DFT results

compound; space group; system; functional; result
TaBa3NaO6; R-3c; V_Ba defect; r2SCAN with HSE06 band edges; "N_unpaired (q = +1) 1; N_unpaired (q = 0) 0.00; N_unpaired (q = -1) 1; N_unpaired (q = -2) 0.00"
VNbF6; P-1; (110) face, terminated by F over F and F, from the bulk band edges; DFT-HSE06; conduction band minimum below the vacuum level 3.8 eV